Calculated properties

Ir2O8TaV [Immm, orthorhombic], (001) biaxial strain, ε∥ = +1%, ε⊥ = 0 by HISS → net magnetization 0.00 μ_B/atom
BeHg2Te3 [P3m1] by GGA-PBEsol → GH 16.95 GPa, E_VRH 45.21 GPa, C11 65.12 GPa, C12 31.38 GPa, C13 32.53 GPa, C33 89.57 GPa
NaBiHf2O6 [R3] by GGA-PBEsol → εs 30.6
TaPt [P4/nmm] by PET-OMat-S (machine-learned potential) → GH 81.52 GPa, E_VRH 218.3 GPa, energy relative to the P4/mmm phase 25.98 meV atom⁻¹, isotropic Poisson ratio (VRH) 0.339